Calculated properties

With r²SCAN+D3(BJ)-ATM, we obtain for Cs2Li2OIBr (space group I4mm) (remark: without LO-TO splitting) a top zone-centre optical mode of 403 cm⁻¹.